Calculated properties

alpha-tin monoxide, Ce incorporated on the Sn sublattice (Ce_Sn); DD-RSH-CAM (remark: this charge state isn't settled); distance between Ce and its nearest neighbor O in the +1 charge state: 2.31 Å; off-centre displacement of the Ce atom at charge +1: 0.06 Å